Calculated properties

compound  symmetry  method  shear modulus of elasticity [GPa]  Young's modulus [GPa]  Poisson's coefficient ν  D_calc [g cm⁻³]  K [GPa]  Ranganathan–Ostoja-Starzewski anisotropy index
Rh2VGa  I4/mmm  r2SCAN  89.6  238  0.33  9.99  228  0.76